First-principles data

We ran r2SCAN+rVV10 on orthorhombic HgAgTlTe2 [Pmc21] and found that its formation energy is -0.18 eV/atom.
We ran r2SCAN on triclinic Mg2Gd2O5 [P-1] and found that its formation energy is -3.28 eV/atom.
When orthorhombic AlSi2Bi [Pmm2] is calculated with r2SCAN+rVV10, the formation energy is 0.07 eV/atom.
We ran r2SCAN on rhombohedral MgCaO2 [R-3m] and found that its formation energy is -3.00 eV/atom.
We ran r2SCAN+rVV10 on triclinic CuSc2O6Te [P-1] and found that its formation energy is -2.38 eV/atom.
We ran HSE06 on LiLaRe2O6 [R3] and found that its formation energy is -2.05 eV/atom.
When hexagonal Co3B2 [P63/mmc] is calculated with r2SCAN, the formation energy is -0.02 eV/atom.
When monoclinic TiGaAuS4 [P21/c] is calculated with r2SCAN+rVV10, the formation energy is -0.93 eV/atom.
When tetragonal CuRh2Mo [I-4m2] is calculated with r2SCAN, the formation energy is -0.05 eV/atom.
We ran LAK on Sr2Mg3ZnP4 [C2/m] and found that its formation energy is -1.05 eV/atom.
When YAl3Se6 [C2/c] is calculated with r2SCAN+rVV10, the formation energy is -1.26 eV/atom.
We ran r2SCAN on monoclinic NbLi5O4 [P21/m] and found that its formation energy is -2.18 eV/atom.
When monoclinic RuBi2O5 [C2/c] is calculated with r2SCAN+rVV10, the formation energy is -1.22 eV/atom.
We ran r2SCAN+rVV10 on monoclinic InPtS4 [C2/m] and found that its formation energy is -0.45 eV/atom.
When rhombohedral Ir2Si3S3 [R-3] is calculated with r2SCAN, the formation energy is -0.74 eV/atom.
When V3MnCo4 [Im-3m] is calculated with r2SCAN+rVV10, the formation energy is -0.15 eV/atom.
We ran r2SCAN on orthorhombic Be7Si2O11 [Pna21] and found that its formation energy is -2.94 eV/atom.
When scheelite-type VScO4 is calculated with r2SCAN, the formation energy is -3.11 eV/atom.
When La11CoNiSb10Te [P1] is calculated with r2SCAN, the formation energy is -1.39 eV/atom.
We ran r2SCAN+rVV10 on monoclinic Zr2P4O11F6 [P21/m] and found that its formation energy is -3.00 eV/atom.
We ran r2SCAN+U on monoclinic CuSiO3 [P21/m] and found that its formation energy is -2.15 eV/atom.
We ran r2SCAN+D4 on monoclinic Bi3AsTe3 [P21/m] and found that its formation energy is -0.18 eV/atom.
When ThCr2Si2-type Rh2BaAs2 is calculated with r2SCAN, the formation energy is -0.94 eV/atom.
When monoclinic RuCrTe3 [P21/m] is calculated with r2SCAN+rVV10, the formation energy is -0.34 eV/atom.
When trigonal TiY4Sb5 [P-3m1] is calculated with r2SCAN+rVV10, the formation energy is -1.22 eV/atom.
When Zn2ZrS4 [Cm] is calculated with r2SCAN+rVV10, the formation energy is -1.28 eV/atom.
When hexagonal LaF3 [P63/mmc] is calculated with r2SCAN, the formation energy is -4.49 eV/atom. Experiment gives LaF3 (P-3c1) a formation enthalpy of -1699.5 kJ/mol (298 K).
When rhombohedral Mg5O3 [R-3m] is calculated with r2SCAN, the formation energy is -2.09 eV/atom.
We ran r2SCAN on trigonal PdMgC [P3] and found that its formation energy is -0.42 eV/atom.
We ran r2SCAN on tetragonal ZnRhTa2 [P4mm] (no spin) and found that its formation energy is -0.25 eV/atom.
When LiAgGeO2 [P21/c] is calculated with r2SCAN, the formation energy is -1.47 eV/atom.
We ran r2SCAN+rVV10 on trigonal Zn2OS [P3] and found that its formation energy is -1.26 eV/atom.